{"formula": "ordered Sr₀.₂Ca₀.₈O", "sg": "C2/m", "xc": "r2SCAN", "hole effective mass mh* harmonically averaged over directions [mₑ]": 0.889}
{"formula": "Ba₃Bi₂O₅Se", "sg": "P4/mmm", "xc": "LAK", "hole effective mass mh* harmonically averaged over directions [mₑ]": 0.204}
{"formula": "InGaAlSb3", "sg": "Cmc21", "xc": "PBEsol", "remark": "doubtful: the gap is so narrow that the bands may be inverted", "hole effective mass mh* harmonically averaged over directions [mₑ]": 0.059}
{"formula": "InRb₂Te₂Tl", "sg": "Pm", "xc": "PBEsol+D3(BJ)", "hole effective mass mh* harmonically averaged over directions [mₑ]": 0.690}
{"formula": "BaCu2O4", "sg": "I41/a", "xc": "LDA", "remark": "doubtful", "hole effective mass mh* harmonically averaged over directions [mₑ]": 3.697}
{"formula": "Ga4Al3N5P2", "sg": "Cm", "xc": "HSE06", "hole effective mass mh* harmonically averaged over directions [mₑ]": 0.370}
{"formula": "Al₃AsGaSb₃", "sg": "Pmm2", "xc": "r2SCAN", "hole effective mass mh* harmonically averaged over directions [mₑ]": 0.178, "frequency of the highest optical mode at Γ in the computed cell [1/cm]": 347.3, "ΔE_mix vs. Pmm2 GaAl₃As₄ and Pmm2 GaAl₃Sb₄ [meV/atom]": 30.08}
{"formula": "Hf₂PbS₆Sr", "sg": "Imm2", "xc": "r2SCAN", "hole effective mass mh* harmonically averaged over directions [mₑ]": 0.936, "VRH shear modulus G [GPa]": 32.15, "VRH-averaged elastic modulus E [GPa]": 85.09, "frequency of the highest optical mode at Γ in the computed cell [1/cm]": 430.3, "VRH Poisson's ratio": 0.324, "isotropic aggregate VP [km s⁻¹]": 4.554}
{"formula": "ClI₅Ir₂P₃Rh", "sg": "Cm", "xc": "r2SCAN+rVV10", "remark": "doubtful: the gap is so narrow that the bands may be inverted", "hole effective mass mh* harmonically averaged over directions [mₑ]": 0.566}
{"formula": "Al₈CaCdO₁₄", "sg": "C2", "xc": "r2SCAN+D4", "remark": "doubtful", "hole effective mass mh* harmonically averaged over directions [mₑ]": 1.620}
{"formula": "Cd₃S₆Se₂Zn₅", "sg": "P3m1", "xc": "PBEsol", "hole effective mass mh* harmonically averaged over directions [mₑ]": 0.384, "VRH shear modulus G [GPa]": 23.92, "VRH-averaged elastic modulus E [GPa]": 64.08, "C11 [GPa]": 98.58, "C12 [GPa]": 50.39}
{"formula": "In2ZrF6", "sg": "P-3m1", "xc": "optB88-vdW", "hole effective mass mh* harmonically averaged over directions [mₑ]": 1.847, "VRH shear modulus G [GPa]": 9.32, "VRH-averaged elastic modulus E [GPa]": 25.42, "C11 [GPa]": 42.77, "C12 [GPa]": 30.41}
{"formula": "CsRbCa2P2", "sg": "P4mm", "xc": "TASK", "hole effective mass mh* harmonically averaged over directions [mₑ]": 1.139}
{"formula": "Sc4LaBi3O12", "sg": "P1", "xc": "PBEsol", "remark": "doubtful", "hole effective mass mh* harmonically averaged over directions [mₑ]": 1.850}
{"formula": "Cs₄H₄SSe₃", "sg": "Cm", "xc": "r2SCAN", "hole effective mass mh* harmonically averaged over directions [mₑ]": 1.172, "frequency of the highest optical mode at Γ in the computed cell [1/cm]": 2658, "ΔE_mix vs. P21/m CsHS and P21/m CsHSe [meV/atom]": 1.541}
{"formula": "S₃SeSn₂Zn₂", "sg": "P3m1", "xc": "r2SCAN", "hole effective mass mh* harmonically averaged over directions [mₑ]": 0.395}
{"formula": "AsBiOS₂", "sg": "Ima2", "xc": "vdW-DF3-opt1", "hole effective mass mh* harmonically averaged over directions [mₑ]": 0.736}
{"formula": "AuKO₈Se₂", "sg": "P-1", "xc": "TASK", "remark": "doubtful", "hole effective mass mh* harmonically averaged over directions [mₑ]": 4.797}
{"formula": "AsBa₃Br₃", "sg": "Pm-3m", "xc": "MS0", "hole effective mass mh* harmonically averaged over directions [mₑ]": 0.400}
{"formula": "Al₂As₃B₂N", "sg": "C2", "xc": "MS1", "hole effective mass mh* harmonically averaged over directions [mₑ]": 0.264}
{"formula": "In₂N₄ScY", "sg": "P4mm", "xc": "vdW-DF3-opt1", "hole effective mass mh* harmonically averaged over directions [mₑ]": 0.754}
{"formula": "ordered Ga₀.₅Al₀.₅N", "sg": "P3m1", "case": "on the lattice of InAlN2", "xc": "LDA", "hole effective mass mh* harmonically averaged over directions [mₑ]": 0.506}
{"formula": "BeMgS₄Zn₂", "sg": "R3m", "xc": "LDA+U", "hole effective mass mh* harmonically averaged over directions [mₑ]": 0.571}
{"formula": "N₄Si₂SrZn", "sg": "I-4", "xc": "PBEsol", "hole effective mass mh* harmonically averaged over directions [mₑ]": 1.705, "VRH shear modulus G [GPa]": 65.81, "VRH-averaged elastic modulus E [GPa]": 172.1, "C11 [GPa]": 290.6, "C12 [GPa]": 94.18}
{"formula": "S₂Se₄Sn₂Te", "sg": "C2", "xc": "HSE06+D3(BJ)", "hole effective mass mh* harmonically averaged over directions [mₑ]": 0.457, "VRH shear modulus G [GPa]": 21.23, "VRH-averaged elastic modulus E [GPa]": 53.69, "frequency of the highest optical mode at Γ in the computed cell [1/cm]": 306.0, "ΔE_mix vs. P-31m Sn₂TeS₆ and P-31m Sn₂TeSe₆ [meV/atom]": 3.636, "VRH Poisson's ratio": 0.264}
{"formula": "AsRbTe₂", "sg": "R3m", "xc": "LAK", "hole effective mass mh* harmonically averaged over directions [mₑ]": 0.945}
{"formula": "Mg₄SSe₄Sn", "sg": "R3m", "xc": "r2SCAN", "hole effective mass mh* harmonically averaged over directions [mₑ]": 0.710}
{"formula": "Cs₂F₃O₃RbW", "sg": "R3", "xc": "r2SCAN", "remark": "doubtful", "hole effective mass mh* harmonically averaged over directions [mₑ]": 5.833}
{"formula": "BaBiSe₃", "sg": "C2/m", "xc": "LDA", "hole effective mass mh* harmonically averaged over directions [mₑ]": 0.349}
{"formula": "O₈PbZr₃", "sg": "P-43m", "xc": "PBEsol", "remark": "doubtful", "hole effective mass mh* harmonically averaged over directions [mₑ]": 1.433}
{"formula": "Cl₆GaIn₂Na", "sg": "R-3", "xc": "r2SCAN", "remark": "doubtful", "hole effective mass mh* harmonically averaged over directions [mₑ]": 1.300}
{"formula": "BeBrI₃Na₂", "sg": "Cm", "xc": "PBEsol", "hole effective mass mh* harmonically averaged over directions [mₑ]": 1.236, "VRH shear modulus G [GPa]": 4.50, "VRH-averaged elastic modulus E [GPa]": 11.55, "VRH Poisson's ratio": 0.284, "isotropic aggregate VP [km s⁻¹]": 2.030}